Simulation summary

metal-ferroelectric-metal stack of (001)-oriented Pca2_1 Hf0.5Zr0.5O2 and Si-terminated CoSi2(001) at zero bias, 8 cation planes thick, ordered alloy, fluorite-type CoSi2 strained to fit the film, abrupt single-domain model, polarization counted from cubic fluorite, with 1 O removed for each outermost cation at its top interface, polarized toward the top interface, at the interface that the polarization points away from; r2SCAN+rVV10 (remark: not checked against measurements; the electrode is strained by up to 5.1%); distance along the interface normal from the film's last cations to the 1st electrode layer: 2.81 Å; intralayer buckling of the electrode's 1st layer: 0.13 Å; Q_Bader/A of the electrode's nearer half: 3.91 e/nm²; mean O Bader charge (outermost O sites of the film): -1.50 e; z(outermost O) − z(outermost cations) in the film (z pointing outward): 1.19 Å
wurtzite AlN(0001) film sandwiched between two Au(111) electrodes under short-circuit boundary conditions, 8 cation planes thick, fcc Au strained to fit the film, abrupt single-domain model, at the interface that the polarization points away from; r2SCAN+rVV10 (remark: not checked against measurements; the electrode is strained by up to 6.6%); distance along the interface normal from the film's last cations to the 1st electrode layer: 2.65 Å; intralayer buckling of the electrode's 1st layer: 0.00 Å; Q_Bader/A of the electrode's nearer half: 1.75 e/nm²; mean N Bader charge (outermost N sites of the film): -2.03 e; z(outermost N) − z(outermost cations) in the film (z pointing outward): 0.50 Å
a shorted capacitor of polar (Pca21) Hf0.5Zr0.5O2 (111) between Ag(111) electrodes, 6 cation planes thick, ordered alloy, fcc Ag strained to fit the film, abrupt single-domain model, polarization counted from cubic fluorite, at the interface that the polarization points toward; r2SCAN+rVV10 (remark: not checked against measurements; the electrode is strained by up to 6.6%; an electrode reconstructed); distance along the interface normal from the film's last cations to the 1st electrode layer: 3.47 Å; intralayer buckling of the electrode's 1st layer: 1.55 Å; Q_Bader/A of the electrode's nearer half: -0.54 e/nm²; mean O Bader charge (outermost O sites of the film): -1.32 e; z(outermost O) − z(outermost cations) in the film (z pointing outward): 0.89 Å
MFM capacitor at V = 0 (film: Pca21 HfO2 (001), both electrodes: TaC (111) with Ta termination), 8 cation planes thick, rock-salt TaC strained to fit the film, abrupt single-domain model, polarization counted from cubic fluorite, at the interface that the polarization points toward; r2SCAN+rVV10 (remark: not checked against measurements); distance along the interface normal from the film's last cations to the 1st electrode layer: 2.63 Å; intralayer buckling of the electrode's 1st layer: 0.18 Å; Q_Bader/A of the electrode's nearer half: 1.10 e/nm²; mean O Bader charge (outermost O sites of the film): -1.32 e; z(outermost O) − z(outermost cations) in the film (z pointing outward): 0.90 Å
wurtzite Al0.67Sc0.33N(0001) film sandwiched between two Pt(111) electrodes under short-circuit boundary conditions, 8 cation planes thick, ordered alloy with zigzag chains of the rarer cation, fcc Pt strained to fit the film, abrupt single-domain model, with 1/3 H added for each outermost cation at its top interface, polarized away from the top interface, at the interface that the polarization points away from; r2SCAN+rVV10 (remark: not checked against measurements); distance along the interface normal from the film's last cations to the 1st electrode layer: 2.78 Å; intralayer buckling of the electrode's 1st layer: 0.30 Å; Q_Bader/A of the electrode's nearer half: -0.23 e/nm²; mean H Bader charge (outermost H sites of the film): 0.39 e; mean N Bader charge (outermost N sites of the film): -1.87 e; z(outermost H) − z(outermost cations) in the film (z pointing outward): 1.11 Å
short-circuited Pt(001)/BaTiO3(001)/Pt(001) capacitor with a tetragonal P4mm film, 17 cation planes thick, ending in TiO2, at -1% biaxial strain, fcc Pt strained to fit the film, abrupt single-domain model, at the interface that the polarization points away from; r2SCAN+rVV10 (remark: not checked against measurements); distance along the interface normal from the film's last cations to the 1st electrode layer: 2.16 Å; intralayer buckling of the electrode's 1st layer: 0.00 Å; Q_Bader/A of the electrode's nearer half: 0.45 e/nm²; mean O Bader charge (outermost O sites of the film): -1.14 e; z(outermost O) − z(outermost cations) in the film (z pointing outward): 0.05 Å
P4mm PbTiO3(001) ferroelectric capacitor with SrO-terminated SrRuO3(001) top and bottom electrodes in short circuit, 17 cation planes thick, ending in TiO2, cubic perovskite SrRuO3 strained to fit the film, abrupt single-domain model, with Sn in place of all the outermost cations at its top interface, polarized toward the top interface, at the interface that the polarization points away from; r2SCAN+rVV10 (remark: not checked against measurements); distance along the interface normal from the film's last cations to the 1st electrode layer: 2.00 Å; intralayer buckling of the electrode's 1st layer: 0.13 Å; Q_Bader/A of the electrode's nearer half: 1.84 e/nm²; mean O Bader charge (outermost O sites of the film): -1.29 e; z(outermost O) − z(outermost cations) in the film (z pointing outward): 0.15 Å
MFM capacitor at V = 0 (film: Pca21 Hf0.5Zr0.5O2 (001), both electrodes: TaC (111) with C termination), 8 cation planes thick, ordered alloy, rock-salt TaC strained to fit the film, single domain, polarization counted from cubic fluorite, at the interface that the polarization points away from; r2SCAN+rVV10 (remark: not checked against measurements; an electrode reconstructed; an interface reacted); distance along the interface normal from the film's last cations to the 1st electrode layer: 1.99 Å; intralayer buckling of the electrode's 1st layer: 0.87 Å; Q_Bader/A of the electrode's nearer half: 2.34 e/nm²; mean O Bader charge (outermost O sites of the film): -1.25 e; z(outermost O) − z(outermost cations) in the film (z pointing outward): 2.47 Å
short-circuited capacitor of tetragonal P4mm PbTiO3(001) with VN(001) electrodes, 17 cation planes thick, ending in TiO2, rock-salt VN strained to fit the film, abrupt single-domain model, at the interface that the polarization points toward; r2SCAN+rVV10 (remark: not checked against measurements; the electrode is strained by up to 5.3%); distance along the interface normal from the film's last cations to the 1st electrode layer: 1.97 Å; intralayer buckling of the electrode's 1st layer: 0.23 Å; Q_Bader/A of the electrode's nearer half: -0.14 e/nm²; mean O Bader charge (outermost O sites of the film): -1.27 e; z(outermost O) − z(outermost cations) in the film (z pointing outward): -0.13 Å
short-circuited Ru(0001)/Hf0.5Zr0.5O2(111)/Ru(0001) capacitor with a polar Pca2_1 film, 6 cation planes thick, ordered alloy, hcp Ru strained to fit the film, abrupt single-domain model, polarization counted from cubic fluorite, with Ta in place of all the outermost cations and 1/2 O added for each outermost cation at its top interface, polarized away from the top interface, at the interface that the polarization points away from; r2SCAN+rVV10 (remark: not checked against measurements); distance along the interface normal from the film's last cations to the 1st electrode layer: 3.33 Å; intralayer buckling of the electrode's 1st layer: 0.16 Å; Q_Bader/A of the electrode's nearer half: 2.49 e/nm²; mean O Bader charge (outermost O sites of the film): -1.16 e; z(outermost O) − z(outermost cations) in the film (z pointing outward): 1.74 Å
wurtzite Al0.67Sc0.33N(0001) film sandwiched between Ti-terminated TiN(111) electrodes under short-circuit conditions, 8 cation planes thick, ordered alloy with zigzag chains of the rarer cation, rock-salt TiN strained to fit the film, abrupt single-domain model, with 1 N added for each outermost cation at its top interface, polarized toward the top interface, at the interface that the polarization points toward; r2SCAN+rVV10 (remark: not checked against measurements; the electrode is strained by up to 5.6%); distance along the interface normal from the film's last cations to the 1st electrode layer: 2.95 Å; intralayer buckling of the electrode's 1st layer: 0.18 Å; Q_Bader/A of the electrode's nearer half: 12.39 e/nm²; mean N Bader charge (outermost N sites of the film): -1.94 e; z(outermost N) − z(outermost cations) in the film (z pointing outward): 1.86 Å
short-circuited Pd(111)/HfO2(001)/Pd(111) capacitor with a polar Pca2_1 film, 8 cation planes thick, fcc Pd strained to fit the film, abrupt single-domain model, polarization counted from cubic fluorite, at the interface that the polarization points toward; r2SCAN+rVV10 (remark: not checked against measurements; the electrode is strained by up to 5.3%; an electrode reconstructed); distance along the interface normal from the film's last cations to the 1st electrode layer: 2.40 Å; intralayer buckling of the electrode's 1st layer: 0.05 Å; Q_Bader/A of the electrode's nearer half: -2.30 e/nm²; mean O Bader charge (outermost O sites of the film): -1.21 e; z(outermost O) − z(outermost cations) in the film (z pointing outward): 0.26 Å